bare W(110) surface, reaction Mo(C6H6)2 → C12H11Mo* + H* (by C-H scission) at a full inhibitor layer of acetic acid (bound by AcOH → C2H3O2* + ½ H2; 7.4 per nm²), less one molecule per cell,, supercell area 1.48 nm², p_gas = 10 Pa; transition-state theory on r²SCAN+rVV10 (remark: not checked against measurements; a higher saddle may lie on the way; a lower path may exist; a product has no bond to the surface, and might desorb; a spectator ligand has slipped on or left its metal; a structure isn't fully relaxed; with estimated vibrations); log10(net TOF / s⁻¹) at 150 °C, without competing reactions: -44.9; log10(net TOF / s⁻¹) at 250 °C, without competing reactions: -36.5; log10(net TOF / s⁻¹) at 350 °C, without competing reactions: -30.7
a-SiO2 slab with 4.1 surface OH per nm², reaction [C2H3O2]* + Mo(NtBu)2(NMe2)2 → NMe2* + [C2H3O2]Mo(NtBu)2(NMe2) (Mo(NtBu)2(NMe2)2 = bis(tert-butylimido)bis(dimethylamido)molybdenum) at a full inhibitor layer of acetic acid (bound by AcOH + OH* → C2H3O2* + H2O; 3.4 per nm²), supercell area 1.45 nm², p_gas = 10 Pa; transition-state theory on ωB97M-V//r²SCAN+rVV10 (remark: not checked against measurements; from a constrained structure, not a true saddle; one patch of a glass that a learned potential made; the slab has a lower form; with estimated vibrations); log10(net TOF / s⁻¹) at 150 °C, without competing reactions: -7.4; log10(net TOF / s⁻¹) at 250 °C, without competing reactions: -6.8; log10(net TOF / s⁻¹) at 350 °C, without competing reactions: -6.4